SbSnTe3 (P21/m), two-dimensional crystal, 1L nanosheet by DFT (PBEsol) → density of states N(E) averaged over approximately EF ± 0.2 eV 0.480 states/eV per atom
TbZn3 (Pnma), (001) surface, 4.9 Å film by hybrid DFT (HSE06) → density of states N(E) averaged over approximately EF ± 0.2 eV 0.494 states/eV per atom, spin polarisation in the vicinity of the Fermi level 13.28 %, largest local spin magnetic moment μ_spin 6.282 μB
GeLaNNi2 (100) surface (Cmcm), 7.3 Å thin film by vdW-DF-C09 → density of states N(E) averaged over approximately EF ± 0.2 eV 0.651 states/eV per atom
CoSnZn, film with its surfaces parallel to the (100) planes, approximately 10 Å thick, indexed in the unit cell of the ordered structure by DFT (LDA) → density of states N(E) averaged over approximately EF ± 0.2 eV 0.680 states/eV per atom
Si4TiZr (010) surface (P-1), 5.0 Å thin film by DFT (PBEsol) → density of states N(E) averaged over approximately EF ± 0.2 eV 0.460 states/eV per atom
CoGe2Y (100) surface (Cmcm), 10.2 Å thin film by optB86b-vdW → density of states N(E) averaged over approximately EF ± 0.2 eV 0.803 states/eV per atom
Ir3Co (P-6m2), (11-20) surface, 5.4 Å film by DFT (PBEsol) → density of states N(E) averaged over approximately EF ± 0.2 eV 1.516 states/eV per atom, spin polarisation in the vicinity of the Fermi level -10.81 %, largest local spin magnetic moment μ_spin 1.865 μB
BaRh2Zn (R3m), (11-20) surface, 6.6 Å film by DFT (r2SCAN) → density of states N(E) averaged over approximately EF ± 0.2 eV 0.994 states/eV per atom
Co4PtAl5 (P4/mmm), (110) surface, 4.0 Å film by DFT (r2SCAN) → density of states N(E) averaged over approximately EF ± 0.2 eV 0.543 states/eV per atom, spin polarisation in the vicinity of the Fermi level -20.57 %, largest local spin magnetic moment μ_spin 1.630 μB
PdNi3 (R-3m) by DFT (r2SCAN) → density of states N(E) averaged over approximately EF ± 0.2 eV 1.174 states/eV per atom, mean Fermi velocity ⟨vF⟩ 3.144 10⁵ m/s, spin polarisation in the vicinity of the Fermi level -73.19 %, largest local spin magnetic moment μ_spin 0.867 μB
BPd6Y2 (0001) surface (R-3m), 4.6 Å thin film by hybrid DFT (HSE06) → density of states N(E) averaged over approximately EF ± 0.2 eV 0.264 states/eV per atom
Al2Ru3Ta (110) surface (P4/mmm), 8.7 Å thin film by rVV10 (remark: doubtful) → density of states N(E) averaged over approximately EF ± 0.2 eV 0.750 states/eV per atom